Simulation summary

compound  symmetry  system  functional  remark  result
Ni7 Zn3(010) surface  No. 12  5.4 Å slab  HISS  -  calculated band gap 0.00 eV
KTl  -  (11-20) film, about 11 Å thick, with Hg for the outermost Tl  r²SCAN  -  calculated band gap 0.00 eV
NbMo  P4/nmm  (100) surface, 4.5 Å film  HSE  -  work function 4.41 eV
Au1 Mg1 Sr2(110) surface  No. 123  8.1 Å slab  LDA  doubtful: it includes the strain energy of another functional's geometry  surface energy 0.62 J/m2
Mo1 W3(100) surface  No. 139  4.5 Å slab  EAM (force field)  -  surface energy 2.45 J/m2
Ge1 O10 Si4  No. 22  neutral Ge-on-Si antisite, supercell size: 30 atoms, reference: pure elements  r²SCAN+rVV10  doubtful: it includes the strain energy of another functional's geometry  defect formation energy 3.92 eV
Al3 Cu1 Pd2  No. 164  neutral vacant Al site (14-fold site), periodic cell with 36 atoms  N12  -  density of states within about 0.4 eV of the Fermi level 0.251 states/eV per atom
Cu4 Ru1 Y5(101) surface  No. 123  10.0 Å slab  HSE  doubtful  density of states within about 0.2 eV of the Fermi level 0.577 states/eV per atom